Simulation summary

| compound | theory | remark | common logarithm of the desorption rate coefficient k$_{des}$ in s⁻¹ at 200 °C | common logarithm of the desorption rate coefficient k$_{des}$ in s⁻¹ at 300 °C | common logarithm of the desorption rate coefficient k$_{des}$ in s⁻¹ at 400 °C |
|---|---|---|---|---|---|
| CHCCCH adsorbate on Mo(110) | detailed balance with unit sticking on optB88-vdW//rev-vdW-DF2 | the same calculation in rev-vdW-DF2 missed its lab check on binding energies | -40.1 | -29.9 | -22.7 |